Computed values

formula, case, functional, result
CHC on O/Ir(111) at an O precoverage of 3.9 atoms/nm², lateral cell area: 1.03 nm², rev-vdW-DF2, "shortest C-Ir distance (adsorbate C, surface Ir) 1.91 angstrom; C-C bond length of the adsorbed species 1.35 angstrom; intramolecular C–H bond length of the adsorbed species 1.09 angstrom"
CH3N(CH2)CH2 adsorbed on the Al/Ir termination of IrAl(110), -, rev-vdW-DF2, "shortest C-Ir distance (adsorbate C, surface Ir) 2.14 angstrom; shortest N-Al distance (adsorbate N, surface Al) 2.01 angstrom; maximum C–N bond distance in the adsorbate 1.50 angstrom"